Calculated properties

| Compound | Symmetry | Functional | Remark | Mixing energy relative to InBi2 and InSb2 in the P6/mmm structure [meV atom⁻¹] |
|---|---|---|---|---|
| InBiSb | P63/mmc | DFT-LDA | doubtful: it includes the strain energy of another functional's geometry | 1.594 |